DFT results

[LAK on r2SCAN geometries] amorphous In-Ga-Zn-O (In:Ga:Zn = 3:1:1), O atom (bonded to 1 In, 1 Ga and 2 Zn; 2.56 Å from the defect) at an O vacancy holding one H (charge -1; as H on metal; the missing O was bonded to 2 In and 2 Zn; nearest metals Zn at 1.9 Å, In at 2.2 Å, In at 2.3 Å, Zn at 2.3 Å and Zn at 3.0 Å) (remark: such values missed their lab check; a learned potential made the glass; it may ionize in a larger cell; metals trap two of the electrons, and in HSE06 such forms are almost never as stable as charge +1): C_Q(¹⁷O) = 2.80 MHz
[r2SCAN] amorphous Ga-Zn oxide (Ga:Zn = 5:1), O atom (neighbours Ga at 1.81 Å (which has 4 O), Ga at 1.83 Å (5 O), Zn at 2.12 Å (5 O); 2.91 Å from the defect) at an O vacancy holding one H (charge +1; as H on metal; the missing O was bonded to 3 Ga; nearest metals Ga at 1.7 Å, Ga at 2.7 Å, Ga at 2.8 Å, Ga at 3.1 Å and Ga at 3.4 Å) (remark: such values missed their lab check; a learned potential made the glass): C_Q(¹⁷O) = -5.12 MHz, quadrupolar asymmetry parameter η_Q = 0.82
[r2SCAN] Ga-Zn-O in the amorphous phase (Ga:Zn at. ratio 2:1), O atom (bonded to 3 Ga at 1.85 to 1.97 Å) (the lower in coupling of 2 such), pristine structure from quench run 3 (remark: such values missed their lab check; a learned potential made the glass): C_Q(¹⁷O) = 4.33 MHz, quadrupolar asymmetry parameter η_Q = 0.05
[HSE06 on r2SCAN geometries] amorphous In-Ga-Zn-O (In:Ga:Zn = 1:4:1), O atom (bonded to 2 Ga and 1 Zn; 3.95 Å from the defect) at an O vacancy holding one H (charge -1; as H on metal; the missing O was bonded to 3 Ga and 1 Zn; nearest metals Ga at 1.5 Å, Ga at 1.8 Å, Zn at 2.2 Å, Ga at 2.4 Å and Zn at 3.4 Å) (remark: such values missed their lab check; a learned potential made the glass; it may ionize in a larger cell; metals trap two of the electrons, and in HSE06 such forms are almost never as stable as charge +1): C_Q(¹⁷O) = 6.26 MHz
[HSE06 on r2SCAN geometries] amorphous In-Ga-Zn-O (In:Ga:Zn = 5:1:3), O atom (bonded to 2 In and 2 Zn; 3.28 Å from the defect) at an O vacancy (charge +2; the missing O was bonded to 1 In, 1 Ga and 1 Zn; nearest metals Ga at 1.8 Å, Zn at 2.1 Å, In at 2.4 Å, Zn at 3.3 Å and In at 3.4 Å) (remark: such values missed their lab check; a learned potential made the glass): C_Q(¹⁷O) = 3.62 MHz
[r2SCAN] amorphous In-Zn oxide (In:Zn = 1:3), O atom (bonded to 2 In and 2 Zn; 3.32 Å from the defect) at interstitial H (charge -1; as a hydroxyl; nearest metals Zn at 2.3 Å, Zn at 2.4 Å, Zn at 2.4 Å, In at 2.7 Å and Zn at 2.8 Å) (remark: such values missed their lab check; a learned potential made the glass; it may ionize in a larger cell; metals trap two of the electrons, and in HSE06 such forms are almost never as stable as charge +1; includes a lasting rearrangement of the glass): C_Q(¹⁷O) = 2.31 MHz, quadrupolar asymmetry parameter η_Q = 0.41
[HSE06 on r2SCAN geometries] amorphous In-Ga-Zn oxide (In:Ga:Zn = 2:3:1), O atom (bonded to 2 In, 1 Ga and 1 Zn; 3.64 Å from the defect) at interstitial H (charge -1; as a hydroxyl; nearest metals Zn at 2.4 Å, In at 2.5 Å, In at 2.5 Å, Ga at 2.7 Å and Ga at 2.7 Å) (remark: such values missed their lab check; a learned potential made the glass; metals trap two of the electrons, and in HSE06 such forms are almost never as stable as charge +1): C_Q(¹⁷O) = -2.66 MHz
[r2SCAN] In-Zn-O in the amorphous phase (In:Zn at. ratio 1:5), O atom (bonded to 1 In and 3 Zn at 1.95 to 2.26 Å), pristine structure from quench run 6 (remark: such values missed their lab check; a learned potential made the glass): C_Q(¹⁷O) = -1.77 MHz, quadrupolar asymmetry parameter η_Q = 0.45
[HSE06 on r2SCAN geometries] In-Zn-O in the amorphous phase (In:Zn at. ratio 2:1), O atom (bonded to 3 In and 1 Zn; 3.80 Å from the defect) at an O vacancy (charge 0; the missing O was bonded to 1 In and 3 Zn; nearest metals Zn at 1.9 Å, In at 2.2 Å, Zn at 2.3 Å, Zn at 2.3 Å and In at 3.3 Å) (remark: such values missed their lab check; a learned potential made the glass; includes a lasting rearrangement of the glass): C_Q(¹⁷O) = -2.20 MHz
[LAK on r2SCAN geometries] amorphous In-Ga-Zn-O (In:Ga:Zn = 2:1:3), O atom (bonded to 2 In and 2 Zn; 2.68 Å from the defect) at an O vacancy (charge +2; the missing O was bonded to 2 In and 2 Zn; nearest metals In at 2.4 Å, In at 2.4 Å, Zn at 2.6 Å, Zn at 3.4 Å and Zn at 3.5 Å) (remark: such values missed their lab check; a learned potential made the glass): C_Q(¹⁷O) = -1.61 MHz
[LAK on r2SCAN geometries] In-Ga-O in the amorphous phase (In:Ga at. ratio 1:1), O atom (bonded to 2 In and 1 Ga; to 3 In and 1 Ga without the defect; 3.09 Å from the defect) at an O vacancy (charge +2; the missing O was bonded to 1 In and 2 Ga; nearest metals Ga at 1.8 Å, Ga at 2.3 Å, In at 2.5 Å, In at 3.1 Å and In at 3.4 Å) (remark: such values missed their lab check; a learned potential made the glass): C_Q(¹⁷O) = 4.41 MHz
[r2SCAN] non-crystalline Ga2O3, O atom (bonded to 3 Ga at 1.88 to 1.95 Å), pristine structure from quench run 6 (remark: such values missed their lab check; a learned potential made the glass): C_Q(¹⁷O) = 5.62 MHz, quadrupolar asymmetry parameter η_Q = 0.49
[LAK on r2SCAN geometries] In-Ga-O in the amorphous phase (In:Ga at. ratio 1:5), O atom (bonded to 3 Ga; 3.13 Å from the defect) at an O vacancy holding one H (charge -1; as H on metal; the missing O was bonded to 3 Ga; nearest metals Ga at 1.8 Å, Ga at 1.8 Å, Ga at 2.6 Å, Ga at 3.4 Å and Ga at 3.5 Å) (remark: such values missed their lab check; a learned potential made the glass; metals trap two of the electrons, and in HSE06 such forms are almost never as stable as charge +1; includes a lasting rearrangement of the glass): C_Q(¹⁷O) = 5.99 MHz
[r2SCAN] In-Zn-O in the amorphous phase (In:Zn at. ratio 5:1), O atom (bonded to 3 In; 2.81 Å from the defect) at interstitial H (charge -1; as H on metal; nearest metals In at 1.9 Å, In at 2.0 Å, In at 2.8 Å, Zn at 3.0 Å and In at 3.2 Å) (remark: such values missed their lab check; a learned potential made the glass; usually not the lowest form at this charge; includes a lasting rearrangement of the glass): C_Q(¹⁷O) = 5.47 MHz, quadrupolar asymmetry parameter η_Q = 0.26
[r2SCAN] In-Zn-O in the amorphous phase (In:Zn at. ratio 1:2), O atom (bonded to 1 In and 3 Zn; 2.64 Å from the defect) at interstitial H (charge -1; as H on metal; nearest metals In at 1.8 Å, Zn at 1.9 Å, Zn at 2.1 Å, In at 2.9 Å and In at 2.9 Å) (remark: such values missed their lab check; a learned potential made the glass; usually not the lowest form at this charge): C_Q(¹⁷O) = 1.02 MHz, quadrupolar asymmetry parameter η_Q = 0.84
[HSE06 on r2SCAN geometries] amorphous Ga-Zn oxide (Ga:Zn = 1:1), O atom (bonded to 3 Ga; 3.59 Å from the defect) at interstitial H (charge -1; as H on metal; nearest metals Zn at 1.6 Å, Zn at 1.8 Å, Ga at 3.1 Å, Ga at 3.1 Å and Zn at 3.3 Å) (remark: such values missed their lab check; a learned potential made the glass; usually not the lowest form at this charge): C_Q(¹⁷O) = 5.35 MHz
[HSE06 on r2SCAN geometries] In-Ga-O in the amorphous phase (In:Ga at. ratio 2:1), O atom (bonded to 4 In at 2.11 to 2.44 Å), pristine structure from quench run 8 (remark: such values missed their lab check; a learned potential made the glass): C_Q(¹⁷O) = 2.86 MHz
[r2SCAN] amorphous In-Ga-Zn oxide (In:Ga:Zn = 1:3:2), O atom (bonded to 1 In, 1 Ga and 1 Zn; 2.85 Å from the defect) at interstitial H (charge -1; as H on metal; nearest metals In at 1.8 Å, In at 2.3 Å, Ga at 2.4 Å, Ga at 2.7 Å and Ga at 3.1 Å) (remark: such values missed their lab check; a learned potential made the glass; usually not the lowest form at this charge; includes a lasting rearrangement of the glass): C_Q(¹⁷O) = 4.05 MHz, quadrupolar asymmetry parameter η_Q = 0.65
[r2SCAN] amorphous In-Ga-Zn-O (In:Ga:Zn = 3:2:1), O atom (bonded to 1 In, 1 Ga and 2 Zn at 1.87 to 2.16 Å), pristine structure from quench run 4 (remark: such values missed their lab check; a learned potential made the glass): C_Q(¹⁷O) = 2.59 MHz, quadrupolar asymmetry parameter η_Q = 0.74
[r2SCAN] amorphous In-Ga-Zn-O (In:Ga:Zn = 1:1:4), O atom (bonded to 4 Zn; 3.07 Å from the defect) at an O vacancy with one H 3.8 Å away (charge -1; as H on metal; the missing O was bonded to 1 In, 1 Ga and 2 Zn; the metals nearest to the vacant site are Zn at 1.6 Å, In at 1.6 Å, Zn at 2.1 Å, Zn at 2.4 Å and Ga at 2.9 Å) (remark: such values missed their lab check; a learned potential made the glass; it may ionize in a larger cell; metals trap two of the electrons, and in HSE06 such forms are almost never as stable as charge +1): C_Q(¹⁷O) = -2.48 MHz, quadrupolar asymmetry parameter η_Q = 0.79
[HSE06 on r2SCAN geometries] In-Zn-O in the amorphous phase (In:Zn at. ratio 1:1), O atom (neighbours Zn at 1.98 Å (which has 4 O), Zn at 1.98 Å (3 O), Zn at 2.08 Å (6 O), In at 2.23 Å (6 O); 2.5 Å from the defect) at an O vacancy holding one H (charge -1; as H on metal; the missing O was bonded to 1 In and 3 Zn; nearest metals Zn at 2.2 Å, Zn at 2.2 Å, Zn at 2.2 Å, In at 2.3 Å and Zn at 2.7 Å) (remark: such values missed their lab check; a learned potential made the glass; it may ionize in a larger cell; metals trap two of the electrons, and in HSE06 such forms are almost never as stable as charge +1): C_Q(¹⁷O) = 2.94 MHz, quadrupolar asymmetry parameter η_Q = 0.80
[HSE06 on r2SCAN geometries] amorphous In-Ga-Zn-O (In:Ga:Zn = 5:1:6), O atom (bonded to 1 In and 3 Zn at 1.90 to 2.32 Å), pristine structure from quench run 5 (remark: such values missed their lab check; a learned potential made the glass): C_Q(¹⁷O) = -2.12 MHz
[r2SCAN] amorphous In-Ga-Zn-O (In:Ga:Zn = 1:1:2), O atom (bonded to 2 In and 1 Ga at 1.81 to 2.13 Å), pristine structure from quench run 7 (remark: such values missed their lab check; a learned potential made the glass): C_Q(¹⁷O) = 4.36 MHz, quadrupolar asymmetry parameter η_Q = 0.68
[LAK on r2SCAN geometries] amorphous In-Ga-Zn oxide (In:Ga:Zn = 1:3:6), O atom (bonded to 4 Zn; 3.53 Å from the defect) at interstitial H (charge -1; as a hydroxyl; nearest metals Zn at 2.5 Å, Zn at 2.6 Å, In at 2.7 Å, In at 2.8 Å and In at 3.1 Å) (remark: such values missed their lab check; a learned potential made the glass; metals trap two of the electrons, and in HSE06 such forms are almost never as stable as charge +1): C_Q(¹⁷O) = -3.15 MHz